Simulation summary

Compound, Space group, Case, Method, Result, measured
rhombohedral KNaO6Pd4, R3m, -, DFT-PBE, volume 16 Å³ per atom, -
rhombohedral TlBiS2 (thallium bismuth sulfide), R-3m, +1.5% biaxial strain in the (0001) plane, hybrid DFT (HSE06), theoretical widest gap near the Fermi level 0.881 eV; theoretical gap between filled and empty levels 0.881 eV, unstrained TlBiS2 (R-3m): band gap = 0.4 eV
bcc Fe, Im-3m, "(111) surface, 5.6 Å film", EAM (force field), surface energy 2.0 J/m², "Fe (δ, Im-3m): mean surface energy = 1.91 J/m² (at melting point, in argon, zero creep)"
trigonal Al3B2GaN6, P31m, -, DFT (r2SCAN), formation energy -1.2 eV per atom, -